DFT results

Q: What does r2SCAN, of the electrons alone, at long wavelengths give for Li2TiSiO5 (Pnma)?
A: The birefringence is 0.062 and the index of refraction (n) is 1.827.